Calculated properties

Compound; System; Functional; Remark; Energy of co-adsorption of both molecules prior to reaction (exothermic negative) [eV]
SiO₂(101) surface in the α-cristobalite phase with a silanol number of 4.9 OH/nm² (single silanols); etch step (*CH2)SiF2(CH3) + HF(g) + NH3(g) → *CH3 + NH3(g) + SiF3(CH3)(g) (HF breaking the last Si-C back bond, with NH3 as the proton's relay), 1.63 nm² surface cell; HSE06-D3(BJ)//r²SCAN+rVV10 with a CCSD(T) cluster correction; "not checked against measurements; a proton is already shared or passed in the adsorbed state"; -1.49